Calculated properties

We ran r²SCAN ΔSCF on r²SCAN+rVV10 geometries on a surface Al atom (bonded to 3 N, and to C of the adsorbate; 1.8 Å below the adsorbate-free surface's top heavy atom) beside intact adsorbed CO on AlN(0001), with three F for every four top Al atoms (coverage 1.00 per nm²) (remark: its lab check passed, but had no case like this; the slab has an unscreened polarization field; the slab's own field lowers the top's lines by roughly 0.55 eV against the substrate's; its calibration, in a metal, may not carry over; a bond of the surface opens) and found that its core-level Al 2p3/2 binding energy (from the vacuum level of the adsorbate-free surface, calibrated to one measured line) is 80.51 eV. We ran PBEsol ΔSCF on r²SCAN+rVV10 geometries on an Al atom (in a molecule with no bond to the surface; bonded to 3 C) of intact adsorbed Al2Me6 on hydroxylated α-Al2O3(0001), with 15.3 bridging OH per nm² (coverage 0.73 per nm²) (remark: its lab check passed, but had no case like this; partly dissociated, with a bond stretched by over 18%; its calibration, in a metal, may not carry over) and found that its core-level Al 2p3/2 binding energy (from the vacuum level of the adsorbate-free surface, calibrated to one measured line) is 76.78 eV. When a surface Al atom (bonded to 6 Al, and to N of the adsorbate; 0.6 Å above the adsorbate-free surface's top heavy atom; one of 2 alike) beside intact adsorbed Zr(NMe2)4 on bare Al(111) (coverage 0.91 per nm²) is calculated with RPBE ΔSCF on r²SCAN+rVV10 geometries (remark: its lab check passed, but had no case like this), the core-level Al 2p3/2 binding energy (from the Fermi level, calibrated to one measured line) is 72.96 eV and the core-level Al 2p3/2 binding-energy shift (relative to the substrate's own line) is 0.31 eV. When an Al atom (in C2H6Al; bonded to H and C, and to 2 O of the surface) of the adsorbed product of the step O-AlEt2* → O-AlHEt* + CH2=CH2 (earlier: AlEt3 monomer binds at O-H and loses Et as C2H6) on α-cristobalite SiO2(101) slab with single (Q3) silanols at a coverage of 4.9 nm⁻² (0.61 nm⁻² coverage) is calculated with HSE06 ΔSCF on r²SCAN+rVV10 geometries (remark: its lab check passed, but had no case like this; its calibration, in a metal, may not carry over; the product may have lower forms), the core-level Al 2p3/2 binding energy (from the vacuum level of the adsorbate-free surface, calibrated to one measured line) is 79.16 eV. When an Al atom (bonded to O and 2 C, and to O of the surface) of intact adsorbed AlMe2(OiPr) on bare monoclinic HfO2(001) (coverage 0.95 per nm²) is calculated with HSE06 ΔSCF on r²SCAN+rVV10 geometries (remark: its lab check passed, but had no case like this; the surface is metastable, as it has a lower form; its calibration, in a metal, may not carry over; at best metastable, as a reacted form is lower; a bond of the surface opens), the core-level Al 2p3/2 binding energy (from the vacuum level of the adsorbate-free surface, calibrated to one measured line) is 78.39 eV.